At the r²SCAN level, tellurium-site bismuth (4-fold site) in Sc₄N₂Te₃ (space group Pnma) (1 out of 12) shows a calculated widest gap near the Fermi level of 0.727 eV and a calculated gap between filled and empty levels of 0.000 eV. According to HSE06+D3(BJ), iodine-site sulfur in Bi₂Se₂ClI (space group P3m1) (1 out of 4) has a calculated widest gap near the Fermi level of 1.059 eV, a calculated gap between filled and empty levels of 0.116 eV, a net spin moment of the cell of 1 μB and a largest spin moment on one atom of 0.330 μB. According to LDA, zinc-site bismuth in LN-type zinc metastannate (1 out of 8) has a calculated widest gap near the Fermi level of 1.097 eV and a calculated gap between filled and empty levels of 0.000 eV. Experiment gives undoped ZnSnO3 (R3c) a band gap of 3.4 eV. According to B1WC, Sr3As2 (space group C2/m) has a calculated widest gap near the Fermi level of 0.828 eV and a calculated gap between filled and empty levels of 0.828 eV.